First-principles data

BeCN2 in I-4m2 by DFT-PBEsol → formation energy from the elements -0.52 eV atom⁻¹